Computed values

| formula | space group | system | functional | remark | ΔH_sol (elemental solute reference) [eV] |
|---|---|---|---|---|---|
| monoclinic Mn2Co2Al7 | C2/m, no. 12 | Y at infinite dilution | r2SCAN | it replaces Al; with a chemical potential of -0.24 eV for the replaced atom | 1.09 |